Calculated properties

Crystal, Space group, Case, Theory, Remark, Result
Hf6ZrN7, C2/m, "neutral Zr-on-Hf antisite (site 3 of 3), 42-atom cell", r2SCAN+SOC, -, DOS within ~0.4 eV of EF 0.301 states/eV per atom
Mg3Ag4Al, I4/mmm, -, r2SCAN+SOC, -, DOS within ~0.4 eV of EF 0.222 states/eV per atom
TaHf4C3N2, #8, "neutral N on the C site (N_C) (next to 5 Hf and 1 Ta), supercell of 30 atoms", r2SCAN meta-GGA, -, DOS within ~0.4 eV of EF 0.247 states/eV per atom
1T-vanadium(IV) selenide, #164, "Br at the Se position (Br_Se), 1 of 18 replaced", rVV10, -, DOS within ~0.4 eV of EF 0.691 states/eV per atom; spin polarization around the Fermi energy 13.09 %; total spin magnetic moment of the cell 3.246 μ_B; maximum spin magnetic moment on a single atom 0.745 μ_B
Fe4Co5Ni7, P2/m, "Zn substituting for Fe (site 4 of 4), 1 in 8", GGA-PBEsol, -, DOS within ~0.4 eV of EF 0.952 states/eV per atom; spin polarization around the Fermi energy -45.38 %; total spin magnetic moment of the cell 42.2 μ_B; maximum spin magnetic moment on a single atom 2.706 μ_B
BiY2O2, #139, "Zr at the Y position (Zr_Y), 1 of 10 replaced", HSE06 hybrid DFT, -, DOS within ~0.4 eV of EF 0.109 states/eV per atom
Ag5CuAl4, Pm, "Zn substituting for Ag (site 4 of 5), 1 in 20", GGA-PBEsol, -, DOS within ~0.4 eV of EF 0.257 states/eV per atom
1T-hafnium(IV) telluride, -, "Fe at the Hf position (Fe_Hf), 1 of 9 replaced", r2SCAN meta-GGA, -, DOS within ~0.4 eV of EF 0.261 states/eV per atom; spin polarization around the Fermi energy 9.84 %; total spin magnetic moment of the cell 4.839 μ_B; maximum spin magnetic moment on a single atom 3.674 μ_B
ZrSc3, #187, "Nb at the Zr position (Nb_Zr), 1 of 9 replaced", GGA-PBEsol, -, DOS within ~0.4 eV of EF 1.575 states/eV per atom
Zn2HfY, #123, "Cd at the Zn position (Cd_Zn), 1 of 16 replaced", GGA-PBEsol, -, DOS within ~0.4 eV of EF 0.723 states/eV per atom
InZnHf4C2, #187, -, BEEF-vdW, -, DOS within ~0.4 eV of EF 0.492 states/eV per atom
AgNi4La2Si3, #115, -, GGA-PBEsol, -, DOS within ~0.4 eV of EF 0.701 states/eV per atom
MgCu8In3, P3m1, "Si substituting for In (next to 12 Cu, 3 In and 1 Mg), 1 in 9", r2SCAN meta-GGA, -, DOS within ~0.4 eV of EF 0.224 states/eV per atom
Al6Ti7, #166, "neutral Ti-site vacancy (V_Ti) (15-fold site), supercell of 52 atoms", GGA-PBEsol, -, DOS within ~0.4 eV of EF 0.875 states/eV per atom
Rh5Ge7, #107, -, r2SCAN+SOC, -, DOS within ~0.4 eV of EF 0.396 states/eV per atom
SnMoS4, #59, -, HSE06 hybrid DFT, -, DOS within ~0.4 eV of EF 0.236 states/eV per atom
ZnBa2Si3, #69, "neutral Si-site vacancy (V_Si) (site 1 of 2), supercell of 24 atoms", OFR2, -, DOS within ~0.4 eV of EF 0.522 states/eV per atom
GaAlFe4Ti2, #51, -, SCAN+rVV10, "doubtful: the cells may be in different spin or electronic states, so their differences needn't come from the stated change", DOS within ~0.4 eV of EF 0.594 states/eV per atom; spin polarization around the Fermi energy -22.88 %; maximum spin magnetic moment on a single atom 1.623 μ_B
Mo3TiSe5Te3, #1, "neutral Mo-site vacancy (V_Mo) (site 1 of 3), supercell of 24 atoms", r2SCAN meta-GGA, -, DOS within ~0.4 eV of EF 0.634 states/eV per atom
Y6Sb2As3Te, #2, "neutral Sb on the As site (Sb_As) (site 1 of 2), supercell of 36 atoms", BEEF-vdW, -, DOS within ~0.4 eV of EF 0.230 states/eV per atom
Nb2SSe3, #187, "Ta at the Nb position (Ta_Nb) (site 1 of 3), 1 of 12 replaced", GAM, -, DOS within ~0.4 eV of EF 0.734 states/eV per atom
IrW3Ta4, #47, -, TM, -, DOS within ~0.4 eV of EF 0.523 states/eV per atom
MoPt2-type Pt2W, -, "Sb at the W position (Sb_W), 1 of 9 replaced", r2SCAN meta-GGA, -, DOS within ~0.4 eV of EF 0.487 states/eV per atom
ZrTiN2, P4mm, "S substituting for N (site 3 of 6), 1 in 24", rev-vdW-DF2, -, DOS within ~0.4 eV of EF 0.423 states/eV per atom
CaIr2Si, I41/amd, "neutral Ca vacancy, 32-atom cell", GAM, -, DOS within ~0.4 eV of EF 0.495 states/eV per atom
rhombohedral trinickel carbide, -, "S at the C position (S_C), 1 of 8 replaced", HSE06 hybrid DFT, -, DOS within ~0.4 eV of EF 0.352 states/eV per atom
Ta2GaC MAX phase, P63/mmc, "Hg substituting for Ga, 1 in 8", DFT-LDA, -, DOS within ~0.4 eV of EF 0.369 states/eV per atom
α′-Ag3In, Pm-3m, "As substituting for In, 1 in 8", GGA-PBEsol, -, DOS within ~0.4 eV of EF 0.328 states/eV per atom
GaTa5Si2, #69, "Zn at the Ga position (Zn_Ga), 1 of 4 replaced", N12, -, DOS within ~0.4 eV of EF 0.317 states/eV per atom
Al3CuRu2, #123, -, mBEEF, -, DOS within ~0.4 eV of EF 0.323 states/eV per atom
CuAu-type IrNb, -, "Mo at the Nb position (Mo_Nb), 1 of 16 replaced", MGGAC, -, DOS within ~0.4 eV of EF 0.755 states/eV per atom
FeMn2Si, #139, "neutral Si-site vacancy (V_Si), supercell of 32 atoms", GGA-PBEsol, doubtful, DOS within ~0.4 eV of EF 0.978 states/eV per atom; spin polarization around the Fermi energy 73.12 %; total spin magnetic moment of the cell 12.08 μ_B; maximum spin magnetic moment on a single atom 2.418 μ_B